Q: What does r²SCAN give for HfWO4 in P21 (+3.6% uniaxial strain along [100], other dimensions held)?
A: The strain energy Es is 15.88 meV atom⁻¹ and the uniaxial tensile stress (negative in compression) is 13.13 GPa.

Q: What does GGA-PBE give for hexagonal InGaO3 in P63/mmc?
A: The ΔEf is -1.69 eV/atom.

Task: estimate the r²SCAN result for BaPd2Sb2 in P4/mmm.
Answer: lowest optical phonon frequency at Γ (imaginary shown as negative) 46.72 1/cm

Task: estimate the MACE-MPA-0 (machine-learned potential) result for FeCo₃ in Pmm2, no. 25.
Answer: average volume per atom 11.2 Å3/atom